DFT results

* SbAs3Ag4Se8 (R-3m): PET-OMat-S (machine-learned potential) bulk elastic modulus 61 GPa